According to HSE06, Ca on Al's site in wurtzite AlN (P63mc) (charge +1, spin 1, about Cs symmetry, nucleus: Al with 4 N at 1.85 to 1.91 Å, 1.91 Å from the atom with the most spin, mean of 2 alike) has a ²⁷Al C_Q of 6.47 MHz, a quadrupolar asymmetry parameter η_Q of 0.70, a Voronoi spin population of the atom of -0.005 electrons, a PAW-sphere s spin population of the atom of -0.003 electrons, a site-projected net spin of p character (PAW sphere) of -0.006 electrons and an integrated d spin density inside the atomic PAW sphere of 0.003 electrons.